Calculations on ordered Mg₀.₄Zn₀.₆S₀.₆Te₀.₄ in #160 (uniaxial [1-100] strain of -1%) with PET-OMat-S (machine-learned potential) (remark: without LO-TO splitting) yield a highest zone-center phonon frequency of 349 cm-1. Calculations on FeB-type titanium monosilicide ((001) in-plane biaxial strain of +0.5%) with HSE06 hybrid DFT (remark: without LO-TO splitting) yield a highest zone-center phonon frequency of 466 cm-1.